Calculated properties

Within DFT (r2SCAN), CaCuIn3 in Pnma, #62 is found to have a net magnetic moment μ of 0.0 μB/atom.
Within DFT (r2SCAN), Fe5Al6 (001) in I4/mmm, #139 (slab: large) is found to have an energy of hydrogen adsorption with the regularized-restored SCAN (r²SCAN) functional of -0.14 eV, an energy of nitrogen adsorption with the regularized-restored SCAN (r²SCAN) functional of -0.97 eV and a r2SCAN adsorption energy of H relative to that of N of 0.823 eV.
Within DFT (r2SCAN), YRu2Si in Cmcm, #63 is found to have a net magnetic moment μ of 0.0 μB/atom.
Within r²SCAN+rVV10, La3MgO in Pm-3m, #221 is found to have a crystal density of 5.72 g cm⁻³, a signed distance to the hull of all other phases (positive above) of -32 meV per atom, a crystal binding energy relative to isolated atoms of 4.80 eV atom⁻¹ and an electronic density of states at the Fermi level N(E_F) of 0.70 per eV per atom.